Simulation summary

Formula & Space group & System & Method & Remark & Result \\
\hline
hexagonal BaPdO$_3$ & P6$_3$mc, No. 186 & in the unit cell of CaPdO$_3$ & DFT-PBEsol & doubtful & reciprocal of the direction-averaged inverse hole effective mass 3.160 m_0 \\
vacancy-ordered double perovskite PtCs$_{2}$Cl$_{6}$ & Fm$\bar{3}$m & +1.6% [110] uniaxial strain, lateral dimensions fixed & hybrid DFT (HSE06) & doubtful & reciprocal of the direction-averaged inverse hole effective mass 3.776 m_0 \\
rhombohedral ordered In$_{0.4}$Al$_{0.6}$P & R3m, No. 160 & (10-10) plane strained biaxially by +0.75% & DFT (r2SCAN) & - & reciprocal of the direction-averaged inverse hole effective mass 0.348 m_0; total energy per atom referenced to zero strain 1.240 meV/atom; mean in-plane stress (negative in compression) 1.179 GPa \\
triclinic C$_{14}$H$_{12}$N$_2$O$_4$ & P-1, No. 2 & under an applied pressure of 6 GPa & TASK & doubtful & reciprocal of the direction-averaged inverse hole effective mass 5.197 m_0 \\
MgS & R3m & - & DFT-PBEsol & - & reciprocal of the direction-averaged inverse hole effective mass 0.714 m_0; G$_{Hill}$ 18.00 GPa; isotropic Young's modulus in the Voigt–Reuss–Hill (VRH) scheme 48.91 GPa; elastic stiffness coefficient c$_{11}$ 84.77 GPa; elastic stiffness coefficient c$_{12}$ 49.14 GPa \\
CdIn4P4Se & R3m & - & DFT (r2SCAN) & - & reciprocal of the direction-averaged inverse hole effective mass 0.190 m_0 \\
wurtz-kesterite Ag$_2$ZnSiS$_4$ & - & under uniaxial strain of +0.5% in the [001] direction & DFT (r2SCAN) & - & reciprocal of the direction-averaged inverse hole effective mass 0.914 m_0; total energy per atom referenced to zero strain 0.080 meV/atom; axial stress under uniaxial loading (tensile positive) 0.271 GPa \\
rhombohedral ordered GeS$_{0.25}$Te$_{0.75}$ & R3m, No. 160 & - & rSCAN & doubtful: the gap is so narrow that the bands may be inverted & reciprocal of the direction-averaged inverse hole effective mass 0.081 m_0 \\
monoclinic GeCl$_3$F$_3$Si & C2/m, No. 12 & under an applied pressure of 1 GPa & r²SCAN+D3(BJ) & - & reciprocal of the direction-averaged inverse hole effective mass 1.530 m_0 \\
monoclinic ordered InBr$_{0.8}$I$_{0.2}$ & C2/m, No. 12 & - & DFT-PBEsol & doubtful & reciprocal of the direction-averaged inverse hole effective mass 0.211 m_0 \\
rhombohedral ordered In$_{1.5}$Ga$_{0.5}$Ge$_2$O$_7$ & R-3m, No. 166 & - & DFT (r2SCAN) & - & reciprocal of the direction-averaged inverse hole effective mass 2.324 m_0 \\
La$_2$Zr$_2$O$_7$ pyrochlore & - & (001) plane strained biaxially by -2% & HLE16 & doubtful & reciprocal of the direction-averaged inverse hole effective mass 0.957 m_0 \\
C3H5P3O8 & Cmc21 & - & mTASK & doubtful & reciprocal of the direction-averaged inverse hole effective mass 3.496 m_0 \\
Zn$_8$HgBeSe$_6$Te$_4$ & C2, No. 5 & - & DFT (r2SCAN) & - & reciprocal of the direction-averaged inverse hole effective mass 0.257 m_0 \\
AgAlSe2O8 & C2/m & at 2 GPa & HLE17 & doubtful & reciprocal of the direction-averaged inverse hole effective mass 5.459 m_0 \\
rhombohedral KBe$_2$BO$_3$H$_2$ & R32, No. 155 & in the unit cell of KBe$_2$BO$_3$F$_2$ & DFT (r2SCAN) & - & reciprocal of the direction-averaged inverse hole effective mass 1.981 m_0 \\